Calculations on an As atom (bonded to 2 Ga at 2.44 to 2.48 Å and 2 In at 2.60 to 2.64 Å; 2.1 Å into the In0.5Ga0.5As from the interface) in a stack of Al2O3 on cation-terminated In0.5Ga0.5As(001) with r²SCAN ΔSCF on HSE06 geometries (remark: atoms' shifts narrowly missed their lab check; one small model of the interface; the alloy is an ordered stand-in) yield a core-level As 3d binding-energy shift (relative to the mean line inside the In0.5Ga0.5As) of -0.29 eV.
With r²SCAN ΔSCF, we obtain for the As(Al) defect in AlAs (charge +2, atom: As with 4 As at 2.48 Å, part of the defect) (remark: such values missed their lab check; less sure, as charge may have moved towards the hole) a core-level As 3d binding-energy shift (relative to the perfect crystal) of 2.89 eV and a final-state (screening) part of the As 3d shift (relative to the perfect crystal) of -0.46 eV.